DFT results

Task: estimate the RPBE//rev-vdW-DF2 result for the elementary step SiH<sub>2</sub>I<sub>2</sub>* → SiH<sub>2</sub>I* + I* on NiSi(111) (Ni/Si termination, PF<sub>3</sub> precoverage 2.6 nm⁻²) (supercell area of 1.16 nm²) (remark: not checked against measurements; it may split as it lands).
Answer: reaction energy (each species adsorbed separately) -0.77 eV

Task: estimate the rev-vdW-DF2//r2SCAN+rVV10 result for the reaction O-SiH2(NHtBu)* + OH → O-SiH(NHtBu)(OH)* + H (ligand's substitution by a radical; following O-H* + SiH2(NHtBu)2 → O-SiH2(NHtBu)* + tBuNH2; the grafted Si is bonded to one O of the surface) on α-cristobalite SiO2(101) with 4.9 single silanols per nm² (1.63 nm² cell) (remark: not checked against measurements; other bonds change too).
Answer: reaction energy (from the separated reactants to the separated products) -0.27 eV

Q: What does r2SCAN+rVV10//rev-vdW-DF2 give for H<sub>2</sub>(ads) → 2 H(ads) on acac-covered Mo(110) (1.7 ligands nm⁻²) (1.75 nm² cell, acac: acetylacetonate) (remark: not checked against measurements; the search may have missed a lower arrangement of the layer)?
A: The reaction energy (each species adsorbed separately) is -1.28 eV.

Q: What does rev-vdW-DF2 on r2SCAN+rVV10 geometries give for the reaction In-O + NH3 → In-NH2 + H-O of one molecule with one In-O bond in amorphous InGaZnO<sub>4</sub> network (a single bond of length 2.09 Å selected for low TS energy, target In bound to 5 O, departing O bound to 1 Zn plus 2 In at 93° and 132° from the bond) (remark: the same calculation in r2SCAN+rVV10 missed its lab check on reaction energies; a learned potential made the glass; other bonds change too; the search is unsure in glasses with a metal; includes a lasting rearrangement of the glass)?
A: The reaction energy (from the free gas and the empty glass, negative if favourable) is 0.70 eV.

Task: estimate the optB88-vdW//rev-vdW-DF2 result for the reaction NH3* + I* → NH2* + HI* on Al/Cu-terminated η2-CuAl(001) (axes b < c < a) (remark: not checked against measurements).
Answer: reaction energy (each species adsorbed separately) 1.34 eV

Task: estimate the rev-vdW-DF2 result for dissociation of adsorbed SiI<sub>2</sub>N(CH<sub>3</sub>)<sub>2</sub> into adsorbed N(CH<sub>3</sub>)<sub>2</sub> and SiI<sub>2</sub> on Si/Ti-terminated C54-TiSi<sub>2</sub>(131) (axis setting a < b < c) (remark: not checked against measurements; an adsorbate has partly split).
Answer: reaction energy (each species adsorbed separately) 0.19 eV

Q: What does optB88-vdW//rev-vdW-DF2 give for CCHCHCC(ads) → CCHCHC(ads) + C(ads) on Rh(100) (remark: not checked against measurements)?
A: The reaction energy (each species adsorbed separately) is -0.90 eV.

Task: estimate the ωB97M-V//r2SCAN+rVV10 result for the etch step *TiF3 + HF(g) → *TiF3-F + H (on 1 O), where F is shared with Ti, Sr and Sr (HF splitting its H-F bond; once the site has reacted with 3 HF) on tetragonal SrTiO<sub>3</sub>(001) exposing a bare TiO<sub>2</sub> surface plane (1.21 nm² supercell) (remark: not checked against measurements; other bonds change too; the product isn't quite the equation's).
Answer: reaction energy (from the separated reactants to the product) -1.65 eV